Computed values

Calculations on ordered Hg₀.₅Zn₀.₅S (R3m) (-0.8% biaxial strain in the (11-20) plane) with CHGNet 0.3.0 (machine-learned potential) yield a volume of 23 Å³ per atom.

With PET-OMat-S (machine-learned potential), we obtain for Al6 Ni2 Ti3 V1 (P2/m) a volume of 15 Å³ per atom.

Calculations on Pb1 Si1 (I4̄m2) with DFT (PBE) yield a volume of 25 Å³ per atom.

Calculations on Mn2Pd3Ni3 (P-4m2) with MACE-MPA-0 (machine-learned potential) yield a volume of 13 Å³ per atom.